Calculated properties

At the rev-vdW-DF2 level, interstitial phosphorus just below the copper (100) surface (1.7 P nm⁻², minimum-energy site for 2.15 Å ≤ depth ≤ 4.3 Å) shows a perpendicular height of phosphorus measured from the outermost atoms of the clean surface of -3.89 Å, a nearest-neighbor P–Cu distance of 2.09 Å and a Bader charge on P of -0.30 e.
At the G0W0@r2SCAN + r2SCAN relaxation energies level, interstitial Pd in rhombohedral BaTiO3 in R3m (remark: a lower state may be missing; less sure for a partly filled d or f shell; a charge may not be stable; the host's gap is unsure; not converged with the cell's size; not checked against measurements) shows a (+3/+2) charge transition level above the VBM of 0.18 eV and a (+1/0) charge transition level above the VBM of 2.93 eV.
At the r2SCAN with semicore states level, an In atom (bonded to 6 O at 2.12 to 2.31 Å) in amorphous 2:3:1 indium-gallium-zinc oxide (pristine structure from quench run 4) (remark: such values missed their lab check, which had only other elements; a learned potential made the glass; the sign means little, as η is near 1) shows a ¹¹⁵In NMR quadrupolar coupling parameter C_Q of -149 MHz.
According to rev-vdW-DF2, the SiCl3CH3 adsorbate on Co(0001) has a d_C–H of the adsorbed species of 1.10 Å, a d_C–Si of the adsorbed species of 1.84 Å and a longest silicon-chlorine bond length in the adsorbate of 2.08 Å.
According to GGA-PBEsol, the band of the bend of OH bonded to two Zn (mixed with the bend of OH bonded to Ga and In; the lower in wavenumber of 2 such; one mode per cell) at the reacting site after the step O-SiH2(NEt2)* + H2O → O-SiH2(OH)* + HNEt2 (earlier: SiH2(NEt2)2 binds at O-H and loses NEt2 as HNEt2) on OH-terminated amorphous InGaZnO4 (6.9 OH nm⁻²) (computational cell 1.2 nm² in area) (remark: not checked against measurements; one small patch, and a learned potential made the glass; the product may have lower forms; rough, from few k-points) has an IR intensity per cell summed over both in-plane directions of 15 km/mol.
According to r²SCAN, interstitial S in Mo3Si in Pm-3n (another low site, S next to 1 Si and 4 Mo, 1.33 Å from the nearest ideal Si site) (remark: not checked against measurements) has a relative energy above the r2SCAN lowest-energy site, where S has 1 Si and 4 Mo nearest neighbors and host Si atoms are relaxed off their lattice sites, no ZPE of 0.06 eV.
According to finite-field PBEsol, those unreacted O-H bonds that were held in place (4 per cell) around the step O-H* + SiMe3(NMe2) → O-SiMe3* + HNMe2 on α-cristobalite SiO2(101) with 4.9 single silanols per nm² (1.6 nm² cell) (remark: not checked against measurements; each bond is taken as a local mode) has a total IR intensity of their stretching modes before the reaction step (electric field normal to the surface) of 24 km/mol.
According to r²SCAN, InSb (space group F-43m) doped with 9.0×10²⁰ cm⁻³ Sn occupying 6.25% of the In sublattice (periodically repeated neutral impurity, at the pure host's r2SCAN+rVV10 lattice constants, SOC not included) (remark: the same calculation in HSE06 missed its lab check) has a theoretical energy gap change due to doping, between the band edges of host character of -0.105 eV.